Calculated properties

When HN(CH₃)₂* dissociation to N(CH₃)₂* + H* on the TiN(100) surface exposing both N and Ti is calculated with harmonic transition-state theory on RPBE//rev-vdW-DF2, the log10(kf/s⁻¹) at 200 °C is 2.4, the log10(kf/s⁻¹) at 300 °C is 4.2, the log10(kf/s⁻¹) at 400 °C is 5.5, the 300 °C reverse rate constant per site at unit coverages, log10(k/s⁻¹) is 6.8 and the log10 of the probability of reaction per surface impingement from the gas at 300 °C is -11.7. When the reaction Ru(CH3)(CO)2* → Ru(CH3)(CO)* + CO* on Ru(0001) is calculated with harmonic transition-state theory on rev-vdW-DF2 (remark: this method missed its lab check on barriers), the log10(kf/s⁻¹) at 200 °C is 9.9, the log10(kf/s⁻¹) at 300 °C is 10.5, the log10(kf/s⁻¹) at 400 °C is 10.9 and the 300 °C reverse rate constant per site at unit coverages, log10(k/s⁻¹) is 7.4. We ran harmonic transition-state theory on r2SCAN+rVV10//rev-vdW-DF2 on WO(OH)Cl₂* + H* → WOCl₂* + H₂O* on Si-terminated tetragonal WSi₂(112) (remark: the same calculation in rev-vdW-DF2 missed its lab check on barriers; the surface itself rearranges; the saddle is only one stage's, and another may be higher; DFT didn't follow the whole path) and found that its base-10 logarithm of the per-site forward rate constant in s⁻¹ at 200 °C and unit coverages is -11.6, its base-10 logarithm of the per-site forward rate constant in s⁻¹ at 300 °C and unit coverages is -6.8 and its base-10 logarithm of the per-site forward rate constant in s⁻¹ at 400 °C and unit coverages is -3.5. We ran harmonic transition-state theory on rev-vdW-DF2 on the reaction CH₃CH(CH₃)NC(CH₃)O* + O* → CH₃CH(CH₂)NC(CH₃)O* + OH* on the Co(0001) surface (remark: this method missed its lab check on barriers) and found that its base-10 logarithm of the per-site forward rate constant in s⁻¹ at 200 °C and unit coverages is -1.3, its base-10 logarithm of the per-site forward rate constant in s⁻¹ at 300 °C and unit coverages is 1.2, its base-10 logarithm of the per-site forward rate constant in s⁻¹ at 400 °C and unit coverages is 2.9 and its 300 °C reverse rate constant per site at unit coverages, log10(k/s⁻¹) is 3.7.